With harmonic transition-state theory on RPBE//rev-vdW-DF2, we obtain for the reaction Ru(PhEt)(chd)* → Ru(cyclo[CH2CHCHCHCHCH])(PhEt)* + H* on Ru(0001) precovered with 10.1 H per nm² (1.59 nm² cell, PhEt: ethylbenzene, chd: 1,3-cyclohexadiene) (remark: the search may have missed a lower arrangement of the layer; may be too fast, as any rise to the separated fragments isn't counted; the reactant is unbound in this method, so this means little) a log10 k_fwd (s⁻¹) at 200 °C of 6.7, a log10 k_fwd (s⁻¹) at 300 °C of 7.8 and a log10 k_fwd (s⁻¹) at 400 °C of 8.6.
With harmonic transition-state theory on r²SCAN+rVV10//rev-vdW-DF2, we obtain for the loss of one H atom from adsorbed CH₃C(CH₃)NH to the Mo(321) surface, leaving CH₃C(CH₃)N* and H* (remark: the same calculation in rev-vdW-DF2 missed its lab check on barriers) a log10 k_fwd (s⁻¹) at 200 °C of 5.5, a log10 k_fwd (s⁻¹) at 300 °C of 6.8, a log10 k_fwd (s⁻¹) at 400 °C of 7.8, a lg(k_rev/s⁻¹) at 300 °C, site-normalised, unit coverages of -1.3 and a log10 of the reactive uptake coefficient per gas-surface collision at T = 300 °C of 0.0.